formula	space group	functional	result
CaBeH4	I41/a	r²SCAN	hydrogenic acceptor binding energy 156.29 meV; effective acceptor Bohr radius aA 3.5 angstrom; ionisation energy of a hydrogen-like donor 59.78 meV; orbit radius of a donor electron in the hydrogenic model 8.6 angstrom; ε_static (point-charge screening) 14.2
cubic barium stannate	Pm-3m	r²SCAN	hydrogenic acceptor binding energy 145.46 meV; ionisation energy of a hydrogen-like donor 9.58 meV; orbit radius of a donor electron in the hydrogenic model 41.1 angstrom; ε_static (point-charge screening) 18.3
cubic BaZrO3	Pm-3m	r²SCAN	hydrogenic acceptor binding energy 20.91 meV; effective acceptor Bohr radius aA 6.1 angstrom; ε_static (point-charge screening) 54.3
rhombohedral BiAlO3	R3c	r²SCAN+rVV10	hydrogenic acceptor binding energy 19.52 meV; effective acceptor Bohr radius aA 7.2 angstrom; ionisation energy of a hydrogen-like donor 2.72 meV; orbit radius of a donor electron in the hydrogenic model 53.5 angstrom; ε_static (point-charge screening) 50.2
NaMgAlH6	R3	r²SCAN	hydrogenic acceptor binding energy 252.73 meV; effective acceptor Bohr radius aA 3.0 angstrom; ionisation energy of a hydrogen-like donor 61.79 meV; orbit radius of a donor electron in the hydrogenic model 11.8 angstrom; ε_static (point-charge screening) 9.9
NaAgH2	I-42d	r²SCAN	hydrogenic acceptor binding energy 185.07 meV; effective acceptor Bohr radius aA 4.7 angstrom; ionisation energy of a hydrogen-like donor 92.66 meV; orbit radius of a donor electron in the hydrogenic model 9.1 angstrom; ε_static (point-charge screening) 8.5
AgGaTeS	Cc	r²SCAN+rVV10	hydrogenic acceptor binding energy 51.13 meV; effective acceptor Bohr radius aA 12.5 angstrom; ionisation energy of a hydrogen-like donor 15.36 meV; orbit radius of a donor electron in the hydrogenic model 43.2 angstrom; ε_static (point-charge screening) 10.8